crystal	system	functional	remark	result
gas-phase oxygen atom transfer reaction RhCl(CO)2 + N2O → RhOCl(CO)2 + N2	-	ωB97M-V//ωB97X-D3(BJ)	this method missed its lab check on activation energies; part of the path wasn't followed, so the barrier may be higher	transition-state enthalpy at 298 K (relative to the separated reactants, triplet path) 161.8 kJ/mol
amorphous HfO2 with 6.7 OH per nm²	reaction O-H* + HfCp2Me2 → O-Hf(C5H5)Me2* + CpH (HfCp2Me2 = bis(cyclopentadienyl)dimethylhafnium) at a full inhibitor layer of bis(dimethylamino)dimethylsilane (bound by SiMe2(NMe2)2 + H* → SiC4H12N* + C2H7N; 1.7 per nm²), less one molecule per cell,, 1.19 nm² cell	r2SCAN+rVV10	not checked against measurements; one patch of a glass that a learned potential made	reaction energy from the separated reactants to the separated products -0.36 eV